DFT results

## MgMn2As2 in P-3m1, trigonal
DFT (r2SCAN) results
largest site-resolved magnetic moment: 4.00 μB
magnetization: 0.00 T
E(lowest non-FM order) − E(FM): -346 meV per magnetic atom